DFT results

DFT-HSE06 gives Li on Al's site next to Li on Al's site in wurtzite AlN (space group P63mc) (charge -1, spin 1/2, about C1 symmetry, nucleus: N with 4 Al at 1.89 to 1.90 Å, 2.83 Å from the atom with the most spin) (remark: the ground state is unsure) a ¹⁴N isotropic hyperfine coupling constant of 5.48 MHz, a ¹⁴N anisotropic hyperfine constant b (A∥ = a + 2b) of 1.47 MHz, a ¹⁴N quadrupole coupling constant e²qQ/h of 0.16 MHz, a quadrupole asymmetry parameter of 0.60, an atomic spin population (Voronoi partitioning) of 0.026 electrons and a s-orbital spin population in the atom's PAW sphere of 0.002 electrons.